{"compound": "WN (tungsten nitride)", "space_group": "Pm-3m", "system": "Zn_{W} defect", "method": "r²SCAN", "q_Bader(Zn) [e]": 0.95, "Zn magnetic moment [μ_B]": 0.0, "relaxation volume ΔV_rel [Å³]": -0.6, "minimum Zn-N distance [Å]": 2.09}
{"compound": "atomic H adsorbed on Si-terminated tetragonal MoSi2(112) precovered with 1.6 N(CH3)2 per nm²", "system": "1.24 nm² of surface per periodic cell", "method": "rev-vdW-DF2", "d(H_ads–Si_surf), shortest [Å]": 1.51}
{"compound": "pristine ruthenium (0001) substrate", "system": "surface Ru atom (bonded to 9 Ru, and to I of the adsorbate; level with the adsorbate-free surface's top heavy atom; one of 3 alike) beside reacted EtI (split into C2H5 (on Ru) and I (on Ru)), surface coverage 0.99 nm⁻²", "method": "r2SCAN ΔSCF on r2SCAN+rVV10 geometries", "remark": "its lab check passed, but had no case like this; other products may be lower", "Fermi-referenced Ru 3d5/2 XPS binding energy calibrated to a single measured peak [eV]": 279.70, "ΔEB(Ru 3d5/2) relative to the substrate line [eV]": -0.29, "initial-state part of BE(Ru 3d5/2) − BE(substrate Ru 3d5/2) [eV]": -0.26, "final-state contribution to the Ru 3d5/2 core-level shift relative to the substrate peak [eV]": -0.03}
{"compound": "dissociation of adsorbed CH2CHCCH into adsorbed CH2CHCC and H on Mo(111)", "method": "harmonic transition-state theory on rev-vdW-DF2", "remark": "this method missed its lab check on barriers", "log10 of the rate constant of the forward reaction in s⁻¹ at 200 °C": 10.2, "log10 of the rate constant of the forward reaction in s⁻¹ at 300 °C": 10.8, "log10 of the rate constant of the forward reaction in s⁻¹ at 400 °C": 11.1, "log10 of the site-normalized backward rate constant in s⁻¹ at unit coverages, 300 °C": 5.5, "log10 of the reaction probability per incident gas molecule at 300 °C": 0.0}
{"compound": "amorphous Al2O3 sandwiched between TiN(001) electrodes with 5.2 additional O atoms/nm²", "system": "Al atom (bonded to 5 O at 1.84 to 1.94 Å and 1 N at 2.11 Å; 2.0 Å into the amorphous Al2O3 from the electrode's outer plane) in a stack", "method": "r2SCAN ΔSCF", "remark": "atoms' shifts narrowly missed their lab check; one small model of the interface; the stack has a lower, rebuilt form; the oxide's binding energies are probably too high", "XPS binding energy of Al 2p with respect to the Fermi level, calibrated to a single experimental line [eV]": 74.39}
{"compound": "substitutional Zn at the Si site 2.6 Å below the Si-terminated (011) surface of MnP-type RhSi", "system": "c > a > b cell setting", "method": "rev-vdW-DF2", "remark": "this method missed its lab check on pure metals", "substitution energy of Zn for Si relative to bulk Zn and bulk Si [eV]": 1.52, "energy of segregation from the corresponding site 4.2 Å deep to this site (negative if favorable) [eV]": 0.02}
{"compound": "a free-standing (110) film of 8 cation layers cut from polar orthorhombic (Pca21) Hf0.5Zr0.5O2", "system": "polar axis c, Hf and Zr in alternate planes, with 3 H2O taken up on each face per 37 Å² cell", "method": "r2SCAN+rVV10", "remark": "not checked against measurements", "average bond length d_avg between surface OH and its 3 coordinating cations [Å]": 2.27, "mean Bader charge of surface μ_3-OH [e]": -0.69, "mean cation–H2O bond distance for 1-fold coordinated H2O at the surface [Å]": 2.24, "avg. H2O Bader charge (at the surface, bound to 1 cation) [e]": -0.02}
{"compound": "the first intermediate in the aqueous cleavage of the Si-O bond of Si(OSiH3)2(OCH3)-OSiH3 (a cluster model of SiO2) by acid hydrolysis with H3O⁺", "system": "3 further explicit waters, etchant at 1 mol/L, associative path; at this point: adduct", "method": "B3LYP-D4/C-PCM", "Si–O_LG distance (LG: leaving group) [Å]": 1.632}
{"compound": "a Ge dangling bond (backed by three O) near the interface of GeO2 on Ge(001)", "system": "3.7 Å into the amorphous GeO2 from interface 2, total charge +1, reaction: Ge-H + H on an anion → bare Ge + H2", "method": "r²SCAN", "remark": "one path at one site in one model; the end is hardly a minimum; not checked against measurements", "final-state energy EFS measured from the separated neutral dangling bond, gas-phase H2 and hole at the top of the Ge valence band [eV]": 0.53}
{"compound": "amorphous In-Ga-Zn oxide (In:Ga:Zn = 1:1:2)", "system": "O atom (bonded to 1 In, 1 Ga and 1 Zn; 3.20 Å from the defect) at an O vacancy holding one H (charge +1; as H on metal; the missing O was bonded to 1 In, 1 Ga and 1 Zn; nearest metals Ga at 1.6 Å, In at 2.1 Å, Zn at 2.4 Å, Zn at 3.2 Å and Zn at 3.3 Å)", "method": "HSE06 on r2SCAN geometries", "remark": "such values missed their lab check; a learned potential made the glass", "oxygen-17 quadrupolar coupling C_Q [MHz]": 5.49}
{"compound": "α-Al2O3", "system": "v_{Al} defect, net spin moment: 3 μB for charge 0, 2 μB for charge -1", "method": "HISS", "remark": "the spin is unsure; the carrier changes its orbital on the way; such barriers missed their lab check, and real ones can be far lower", "hole capture barrier from Marcus theory (initial charge state -1) [eV]": 0.04}
{"compound": "α-cristobalite SiO2(101) surface with 4.9 single silanol groups per nm²", "system": "Hf atom (in C2H8GaHfO3; bonded to 3 O, and to 2 O of the surface) of the adsorbed product of the step Hf-O-H* + GaMe3 → Hf-O-GaMe2* + CH4 (earlier: HfCl4 binds at O-H and loses Cl as HCl, then H2O replaces the grafted group's Cl with OH, releasing HCl (three times)), surface coverage 0.61 nm⁻²", "method": "HSE06 ΔSCF on r2SCAN+rVV10 geometries", "remark": "not checked against measurements; the product may have lower forms; less sure for a transition metal in a compound", "Hf 4f7/2 XPS peak shift in binding energy, referenced to Hf with 4 bonded Cl neighbours in HfCl4 vapour [eV]": -1.62}
{"compound": "Pca2₁ Hf0.5Zr0.5O2 with Al on 6.25% and Ta on 6.25% of the cation sites", "system": "(001) film, -2% epitaxial strain, one Hf14Zr14Al2Ta2O64 SQS supercell", "method": "PBEsol", "remark": "not checked against measurements", "⟨ε^S⟩, static relative permittivity": 23.1, "static relative permittivity εr along the film normal at constant strain": 24.5, "tr(ε∞)/3": 5.32, "static dielectric tensor component ε11 at fixed strain, with 1 along the long axis a": 20.1, "ε22^S (static)": 24.6, "static dielectric constant parallel to the polarization axis c at constant strain": 24.5}
{"compound": "1,3-dimethylimidazol-2-ylidene adsorbed on bare Cu2O(111)", "system": "molecular adsorbate, areal density 0.81 nm⁻²", "method": "r2SCAN+rVV10", "remark": "at best metastable, as a reacted form is lower in r2SCAN+rVV10", "net atoms-in-molecules (Bader) charge on the adsorbate [e]": 0.21, "adsorbate-induced shift of the vacuum level [eV]": -1.40}
{"compound": "diamond cubic Si", "space_group": "Fd-3m", "system": "Sb on Si's site next to a vacancy of Si, net spin 1 μB at charge 0 and 0 μB at charge -1, in a metastable form at charge 0", "method": "HSE06", "remark": "the spin is unsure; may be a broken-symmetry spin state; it has rearranged away from the named sites", "mass-weighted displacement ΔQ between charge states 0 and -1 [amu^½ Å]": 8.95, "max. atomic displacement, 0/-1 [Å]": 0.71}
{"compound": "gaseous TeF", "system": "name: tellurium monofluoride", "method": "ωB97M-V//ωB97X-D3(BJ)", "Te 5p character of the orbital vacated on vertical ionization [%]": 93, "F 2p character of the orbital vacated on vertical ionization [%]": 6, "r_rms of the orbital vacated on vertical ionisation [Å]": 1.6}